Calculated properties

PBEsol run on wurtzite beryllium oxide, substitutional C impurity at the Be site (C(Be)), charge state -2, C relaxed off-center, resembling an interstitial–vacancy pair finished: minimum carbon–oxygen separation within the combined coordination environment of C and its starting site = 1.28 Å, radial force constant for the shortest C–O contact (counting O atoms neighbouring C or its unrelaxed site) = 53.4 eV/Å², minimum carbon–beryllium separation within the combined coordination environment of C and its starting site = 1.67 Å, radial force constant for the shortest C–Be contact (counting Be atoms neighbouring C or its unrelaxed site) = 14.7 eV/Å², carbon–beryllium separation (2nd closest Be atom neighbouring C or its initial position) = 1.70 Å, C–Be stretching force constant for the 2nd nearest Be atom among the neighbors of C and of its initial site = 13.0 eV/Å²